Simulation summary

K3NiSiO5 (space group No. 1) by r2SCAN+U => density 2.66 g/cm³, energy above competing phases 66 meV/atom
SrAuBi (space group No. 186) by GGA-PBE => density 8.96 g/cm³, energy above competing phases -72 meV/atom, cohesive energy 3.14 eV/atom, states at Fermi level 0.05 per eV per atom
LaOsSn (space group No. 12) by r²SCAN => density 10.06 g/cm³, energy above competing phases 221 meV/atom, cohesive energy 5.50 eV/atom, states at Fermi level 0.24 per eV per atom
BiPtTe5Br3 (space group No. 9) by r2SCAN+D4 => density 6.65 g/cm³, energy above competing phases 109 meV/atom
Sr2InTaO6 (space group No. 11) by r²SCAN => density 6.99 g/cm³, energy above competing phases 20 meV/atom, cohesive energy 6.06 eV/atom
Ti2NiSi2 (space group P4/mbm) by r²SCAN => density 5.09 g/cm³, energy above competing phases 75 meV/atom, cohesive energy 5.43 eV/atom, states at Fermi level 0.51 per eV per atom
KAgS (space group No. 70) by r2SCAN+rVV10 => density 3.54 g/cm³, energy above competing phases 74 meV/atom, cohesive energy 3.10 eV/atom
Sr2ReTcO6 (space group R-3) by r²SCAN => density 7.42 g/cm³, energy above competing phases 25 meV/atom, cohesive energy 5.82 eV/atom
Cs2MnPdCl6 (space group P4/mmm) by r2SCAN+U+rVV10 => density 4.16 g/cm³, energy above competing phases 0 meV/atom
IrBe3 (space group No. 139) by r²SCAN => density 9.47 g/cm³, cohesive energy 5.10 eV/atom, states at Fermi level 0.24 per eV per atom
TiAl2 (space group No. 227) by r²SCAN => density 3.56 g/cm³, energy above competing phases 88 meV/atom, cohesive energy 4.34 eV/atom, states at Fermi level 0.20 per eV per atom; vs observed: TiAl2 (I41/amd): density = 3.512 g/cm³ (X-ray density)
perovskite ErGaO3 by GGA-PBE => density 8.49 g/cm³, energy above competing phases 50 meV/atom